harmonic transition-state theory on RPBE//rev-vdW-DF2 predicts that the reaction Ru(dmbd)(CO)* → Ru(dmbd)* + CO* on Ru(10-15) (dmbd: 2,3-dimethylbutadiene) has a log10 of the forward rate constant in s⁻¹ (200 °C) of 11.8, a log10 of the forward rate constant in s⁻¹ (300 °C) of 12.1, a log10 of the forward rate constant in s⁻¹ (400 °C) of 12.4 and a log10 of the backward rate constant in s⁻¹ (300 °C, per site at unit coverages) of 12.6. harmonic transition-state theory on rev-vdW-DF2 gives MoF$_5$(ads) → MoF$_4$(ads) + F(ads) on the Mo(110) surface (remark: this method missed its lab check on barriers; it probably has a faster way to split) a log10 of the forward rate constant in s⁻¹ (200 °C) of 11.3, a log10 of the forward rate constant in s⁻¹ (300 °C) of 11.4, a log10 of the forward rate constant in s⁻¹ (400 °C) of 11.6, a log10 of the backward rate constant in s⁻¹ (300 °C, per site at unit coverages) of 5.7 and a log10 of the reaction probability per collision from the gas (300 °C) of 0.0.